Calculated properties

Task: estimate the r2SCAN+rVV10 result for CuSnGeTe3 [P21/m].
Answer: mean Bader basin volume (Cu) 14.5 Å³, mean Bader basin volume (Sn) 25.5 Å³, mean Bader basin volume (Ge) 19.0 Å³ and mean Bader basin volume (Te) 34.5 Å³